When Pd8InSn2 in Immm is calculated with N12 (remark: doubtful: it includes the strain energy of another functional's geometry), the E_form is -0.5 eV per atom.